DFT results

When SrLaCu$_2$Ge$_{12}$ [I4/mmm, tetragonal] is calculated with r²SCAN, the calculated bandgap is 0.00 eV.
When K$_2$In$_2$S$_3$Te [C2, monoclinic] is calculated with HSE, the cell length a is 11.85 Å, the b is 7.223 Å, the lattice constant c is 7.430 Å, the crystallographic density D$_x$ is 3.393 g/cm^3, the avg. NN distance r$_{NN}$ is 2.669 Å and the β angle of the conventional unit cell is 125.1 degrees.
When GeHfO$_3$ [Pm$\bar{3}$m, cubic] is calculated with HSE, the crystallographic density D$_x$ is 7.434 g/cm^3, the avg. NN distance r$_{NN}$ is 2.197 Å, the cell length a is 4.058 Å and the average nearest-neighbor distance at the 6-coordinate Hf site is 2.029 Å.
We ran HSE03 on Sn$_3$S$_5$Te [P31m, trigonal] and found that its calculated bandgap is 1.48 eV.